Computed values

r2SCAN meta-GGA gives ordered Ti0.5Hf0.5Se2 in P-6m2 (in the unit cell of TiReSe4) a calculated band gap of 0.00 eV.
DFT (PBEsol) predicts that CdMnZnS3 in Imm2 (+1.5% biaxial strain in the (001) plane) has a longest distance from Zn to its first shell of neighbours of 2.348 Å and a strain normal to the (001) plane of -2.029 %.
DFT-LDA gives ordered GaSb0.75As0.25 in P-43m a formation energy of -0.18 eV/atom.
As measured, HgTe (F-43m) has a hole mass of 0.4 m_e (weighted average). DFT (PBE) predicts that mercury telluride in P3_221 has a hole mass (harmonic mean over directions) of 0.644 m_e.